{"compound": "pristine tetragonal W2N (001), isostructural with β-Mo2N", "system": "ordered monolayer of the thiol C18H38S (R-SH → RS* + ½ H2, R = octadecyl), 3.64 × 10¹⁴ molecules/cm², 2 per cell", "method": "rev-vdW-DF2", "remark": "not checked against measurements; the uncoated surface has a lower, rebuilt form", "reaction energy per molecule (from the uncoated surface and the gas, negative if favourable) [eV]": -3.75, "reaction energy per area (from the uncoated surface and the gas, negative if favourable) [eV/nm²]": -13.7}
{"compound": "clean TiN(100) surface", "system": "ordered monolayer of the alcohol C12H26O (R-OH → RO* + ½ H2, R = dodecyl), 4.48 × 10¹⁴ molecules/cm², 2 per cell", "method": "r2SCAN+rVV10 on rev-vdW-DF2 geometries", "remark": "not checked against measurements", "reaction energy per molecule (from the uncoated surface and the gas, negative if favourable) [eV]": -2.42, "work function of the uncoated surface [eV]": 2.78}
{"compound": "clean Co(0001) single-crystal surface", "system": "ordered monolayer of the carboxylic acid C7H5F9O2 (R-COOH → RCOO* + ½ H2, R = 1H,1H,2H,2H-perfluorohexyl), 3.81 × 10¹⁴ molecules/cm², 2 per cell", "method": "r2SCAN+rVV10 on rev-vdW-DF2 geometries", "remark": "not checked against measurements", "reaction energy per molecule (from the uncoated surface and the gas, negative if favourable) [eV]": -1.59, "work function of the uncoated surface [eV]": 5.12}
{"compound": "clean AlN(10-10) surface", "system": "ordered monolayer of the amine C4H11N (R-NH2 → RNH2*, R = butyl), 4.32 × 10¹⁴ molecules/cm², 2 per cell", "method": "optB88-vdW on rev-vdW-DF2 geometries", "remark": "not checked against measurements; protons moved, so the layer isn't quite the equation's product", "reaction energy per molecule (from the uncoated surface and the gas, negative if favourable) [eV]": -2.89}
{"compound": "clean Ag(111) single-crystal surface", "system": "ordered monolayer of C6H6O (R-OH → RO* + ½ H2, R = phenyl), 4.63 × 10¹⁴ molecules/cm², 2 per cell", "method": "optB88-vdW on rev-vdW-DF2 geometries", "remark": "not checked against measurements", "reaction energy per molecule (from the uncoated surface and the gas, negative if favourable) [eV]": -0.41}
{"compound": "clean Ni(111) single-crystal surface", "system": "ordered monolayer of the sulfonic acid C4H10O3S (R-SO3H → RSO3* + ½ H2, R = butyl), 3.85 × 10¹⁴ molecules/cm², 1 per cell", "method": "BEEF-vdW on rev-vdW-DF2 geometries", "remark": "not checked against measurements", "reaction energy per molecule (from the uncoated surface and the gas, negative if favourable) [eV]": -0.90, "work function of the uncoated surface [eV]": 5.28}
{"compound": "clean Ta(110) single-crystal surface", "system": "ordered monolayer of the thiol C7H8S (R-SH → RS* + ½ H2, R = benzyl), 4.35 × 10¹⁴ molecules/cm², 2 per cell", "method": "r2SCAN+rVV10 on rev-vdW-DF2 geometries", "remark": "not checked against measurements; a packing with broken molecules is lower, so the layer may not last", "reaction energy per molecule (from the uncoated surface and the gas, negative if favourable) [eV]": -3.37}
{"compound": "bare rutile SnO2(110)", "system": "ordered monolayer of the amine C18H39N (R-NH2 → RNH2*, R = octadecyl), 3.11 × 10¹⁴ molecules/cm², 2 per cell", "method": "BEEF-vdW on rev-vdW-DF2 geometries", "remark": "not checked against measurements; sensitive to the slab's thickness", "reaction energy per molecule (from the uncoated surface and the gas, negative if favourable) [eV]": -2.39}
{"compound": "bare Pt(111)", "system": "ordered monolayer of the alkyne C20H38 (R-C≡CH → RCC* + ½ H2, R = octadecyl), 5 molecules per nm², 1 per cell", "method": "rev-vdW-DF2", "remark": "not checked against measurements", "reaction energy per molecule (from the uncoated surface and the gas, negative if favourable) [eV]": -2.68, "reaction energy per area (from the uncoated surface and the gas, negative if favourable) [eV/nm²]": -13.4, "work function of the uncoated surface [eV]": 5.99}
{"compound": "clean Rh(111) single-crystal surface", "system": "ordered monolayer of the phosphonic acid C11H26NO3P (R-PO(OH)2 → RPO3H* + ½ H2, R = 11-aminoundecyl), 4.02 × 10¹⁴ molecules/cm², 1 per cell", "method": "optB88-vdW on rev-vdW-DF2 geometries", "remark": "not checked against measurements", "reaction energy per molecule (from the uncoated surface and the gas, negative if favourable) [eV]": -2.97}
{"compound": "bare RuAl(110)", "system": "ordered monolayer of the carboxylic acid C5H10O2 (R-COOH → RCOO* + ½ H2, R = butyl), 3.19 molecules per nm², 2 per cell", "method": "rev-vdW-DF2", "remark": "not checked against measurements; r2SCAN+rVV10's magnetism here may be an artefact", "reaction energy per molecule (from the uncoated surface and the gas, negative if favourable) [eV]": -1.65, "reaction energy per area (from the uncoated surface and the gas, negative if favourable) [eV/nm²]": -5.3, "work function of the uncoated surface [eV]": 4.95}
{"compound": "clean Re(0001) single-crystal surface", "system": "ordered monolayer of the carboxylic acid C19H38O2 (R-COOH → RCOO* + ½ H2, R = octadecyl), 3.81 × 10¹⁴ molecules/cm², 1 per cell", "method": "optB88-vdW on rev-vdW-DF2 geometries", "remark": "not checked against measurements", "reaction energy per molecule (from the uncoated surface and the gas, negative if favourable) [eV]": -3.58}
{"compound": "bare monoclinic ZrO2(001) substrate", "system": "ordered monolayer of the carboxylic acid C7H6O2 (R-COOH → RCOO* + H*, R = phenyl, H* on a surface anion), 3.73 × 10¹⁴ molecules/cm², 1 per cell", "method": "rev-vdW-DF2", "remark": "not checked against measurements; the surface may rebuild to a lower form; includes a rearrangement of the surface", "reaction energy per molecule (from the uncoated surface and the gas, negative if favourable) [eV]": -2.55, "reaction energy per area (from the uncoated surface and the gas, negative if favourable) [eV/nm²]": -9.5}
{"compound": "clean NiAl(110) surface", "system": "ordered monolayer of the phosphonic acid C6H2F5O3P (R-PO(OH)2 → RPO3H* + ½ H2, R = pentafluorophenyl), 4.33 × 10¹⁴ molecules/cm², 2 per cell", "method": "optB88-vdW on rev-vdW-DF2 geometries", "remark": "not checked against measurements", "reaction energy per molecule (from the uncoated surface and the gas, negative if favourable) [eV]": -2.83}
{"compound": "uncovered (10-10) surface of hexagonal wurtzite-type ZnO", "system": "ordered monolayer of the sulfonic acid C4H10O3S (R-SO3H → RSO3* + H*, R = butyl, H* on a surface anion), 2.39 × 10¹⁴ molecules/cm², 2 per cell", "method": "rev-vdW-DF2", "remark": "not checked against measurements", "reaction energy per molecule (from the uncoated surface and the gas, negative if favourable) [eV]": -2.99, "reaction energy per area (from the uncoated surface and the gas, negative if favourable) [eV/nm²]": -7.1}
{"compound": "clean Ir(111) single-crystal surface", "system": "ordered monolayer of the alkyne C10H18 (R-C≡CH → RCC* + ½ H2, R = octyl), 5.24 × 10¹⁴ molecules/cm², 1 per cell", "method": "BEEF-vdW on rev-vdW-DF2 geometries", "remark": "not checked against measurements; a thicker slab probably binds a little more strongly", "reaction energy per molecule (from the uncoated surface and the gas, negative if favourable) [eV]": -1.56}
{"compound": "clean Au(111) single-crystal surface", "system": "ordered monolayer of the carboxylic acid C12H22O2 (R-COOH → RCOO* + ½ H2, R = undec-10-enyl), 4.58 × 10¹⁴ molecules/cm², 1 per cell", "method": "r2SCAN+rVV10 on rev-vdW-DF2 geometries", "remark": "not checked against measurements; without the herringbone reconstruction", "reaction energy per molecule (from the uncoated surface and the gas, negative if favourable) [eV]": -0.63, "work function of the uncoated surface [eV]": 5.25}
{"compound": "bare tetragonal SrTiO3(001), TiO2-ended", "system": "ordered monolayer of the alcohol C18H38O (R-OH → RO* + H*, R = octadecyl, H* on a surface anion), 3.3 × 10¹⁴ molecules/cm², 1 per cell", "method": "BEEF-vdW on rev-vdW-DF2 geometries", "remark": "not checked against measurements", "reaction energy per molecule (from the uncoated surface and the gas, negative if favourable) [eV]": -2.47}
{"compound": "bare rutile GeO2(110)", "system": "ordered monolayer of the thiol C8H18S (R-SH → RS* + H*, R = octyl, H* on a surface anion), 4.2 × 10¹⁴ molecules/cm², 3 per cell", "method": "r2SCAN+rVV10 on rev-vdW-DF2 geometries", "remark": "not checked against measurements; sensitive to the slab's thickness; not every molecule is bonded to the surface; protons moved, so the layer isn't quite the equation's product", "reaction energy per molecule (from the uncoated surface and the gas, negative if favourable) [eV]": -1.83}
{"compound": "bare rutile TiO2(110)", "system": "ordered monolayer of the phosphonic acid C18H39O3P (R-PO(OH)2 → RPO3H* + H*, R = octadecyl, H* on a surface anion), 2.61 × 10¹⁴ molecules/cm², 1 per cell", "method": "BEEF-vdW on rev-vdW-DF2 geometries", "remark": "not checked against measurements; sensitive to the slab's thickness", "reaction energy per molecule (from the uncoated surface and the gas, negative if favourable) [eV]": -3.17}
{"compound": "hydroxylated α-Al2O3(0001) surface with 15.3 bridging OH groups per nm²", "system": "ordered monolayer of the silanetriol C11H27NO3Si (O-H* + R-Si(OH)3 → O-Si(OH)2R* + H2O, R = 11-aminoundecyl), 5.11 × 10¹⁴ molecules/cm², 1 per cell", "method": "r2SCAN+rVV10 on rev-vdW-DF2 geometries", "remark": "not checked against measurements; the silanes aren't cross-linked", "reaction energy per molecule (from the uncoated surface and the gas, negative if favourable) [eV]": -0.92}
{"compound": "clean Mo(110) single-crystal surface", "system": "ordered monolayer of the sulfonic acid C6H6O3S (R-SO3H → RSO3* + ½ H2, R = phenyl), 4.09 × 10¹⁴ molecules/cm², 2 per cell", "method": "r2SCAN+rVV10 on rev-vdW-DF2 geometries", "remark": "not checked against measurements", "reaction energy per molecule (from the uncoated surface and the gas, negative if favourable) [eV]": -3.10, "work function of the uncoated surface [eV]": 4.77}
{"compound": "bare β-Ga2O3(010)", "system": "ordered monolayer of the carboxylic acid C13H26O2 (R-COOH → RCOO* + H*, R = dodecyl, H* on a surface anion), 4.37 molecules per nm², 3 per cell", "method": "optB88-vdW on rev-vdW-DF2 geometries", "remark": "not checked against measurements; the uncoated surface has a lower, rebuilt form", "reaction energy per molecule (from the uncoated surface and the gas, negative if favourable) [eV]": -3.82}
{"compound": "clean Ru(0001) single-crystal surface", "system": "ordered monolayer of the phosphonic acid C6H6F9O3P (R-PO(OH)2 → RPO3H* + ½ H2, R = 1H,1H,2H,2H-perfluorohexyl), 3.17 × 10¹⁴ molecules/cm², 2 per cell", "method": "rev-vdW-DF2", "remark": "not checked against measurements", "reaction energy per molecule (from the uncoated surface and the gas, negative if favourable) [eV]": -2.42, "reaction energy per area (from the uncoated surface and the gas, negative if favourable) [eV/nm²]": -7.7, "work function of the uncoated surface [eV]": 5.33}
{"compound": "bare monoclinic HfO2(001)", "system": "ordered monolayer of the alcohol C10H5F17O (R-OH → RO* + H*, R = 1H,1H,2H,2H-perfluorodecyl, H* on a surface anion), 2.53 molecules per nm², 2 per cell", "method": "BEEF-vdW on rev-vdW-DF2 geometries", "remark": "not checked against measurements; the surface may rebuild to a lower form", "reaction energy per molecule (from the uncoated surface and the gas, negative if favourable) [eV]": -2.45}
{"compound": "clean Cu(110) single-crystal surface", "system": "ordered monolayer of the phosphonic acid C8H19O3P (R-PO(OH)2 → RPO3H* + ½ H2, R = octyl), 4.46 × 10¹⁴ molecules/cm², 2 per cell", "method": "optB88-vdW on rev-vdW-DF2 geometries", "remark": "not checked against measurements; a thicker slab binds a little more weakly", "reaction energy per molecule (from the uncoated surface and the gas, negative if favourable) [eV]": -2.97}
{"compound": "clean RuO2(110) surface", "system": "ordered monolayer of the alcohol C4H10O (R-OH → RO* + H*, R = butyl, H* on a surface anion), 2.55 × 10¹⁴ molecules/cm², 1 per cell", "method": "r2SCAN+rVV10 on rev-vdW-DF2 geometries", "remark": "not checked against measurements; r2SCAN+rVV10's magnetism here may be an artefact; without spin, though the layer may be magnetic", "reaction energy per molecule (from the uncoated surface and the gas, negative if favourable) [eV]": -2.38}
{"compound": "clean Al(111) single-crystal surface", "system": "ordered monolayer of the alcohol C12H26O (R-OH → RO* + ½ H2, R = dodecyl), 3.63 × 10¹⁴ molecules/cm², 1 per cell", "method": "rev-vdW-DF2", "remark": "not checked against measurements; a thicker slab binds a little more weakly", "reaction energy per molecule (from the uncoated surface and the gas, negative if favourable) [eV]": -2.03, "reaction energy per area (from the uncoated surface and the gas, negative if favourable) [eV/nm²]": -7.4}
{"compound": "clean GaN(10-10) surface", "system": "ordered monolayer of the phosphonic acid C2H7O3P (R-PO(OH)2 → RPO3H* + H*, R = ethyl, H* on a surface anion), 3.04 × 10¹⁴ molecules/cm², 1 per cell", "method": "BEEF-vdW on rev-vdW-DF2 geometries", "remark": "not checked against measurements; protons moved, so the layer isn't quite the equation's product", "reaction energy per molecule (from the uncoated surface and the gas, negative if favourable) [eV]": -4.96}
{"compound": "clean TiC(100) surface", "system": "ordered monolayer of the thiol C6H6S (R-SH → RS* + ½ H2, R = phenyl), 3.57 × 10¹⁴ molecules/cm², 1 per cell", "method": "rev-vdW-DF2", "remark": "not checked against measurements", "reaction energy per molecule (from the uncoated surface and the gas, negative if favourable) [eV]": -1.14, "reaction energy per area (from the uncoated surface and the gas, negative if favourable) [eV/nm²]": -4.1, "work function of the uncoated surface [eV]": 4.68}